DFT results

Formula & Symmetry & Method & E$_{f}$ [eV per atom] \\
\hline
Cs$_{2}$CuSbSe$_{4}$ & No. 82 & DFT-HSE06 & -0.7 \\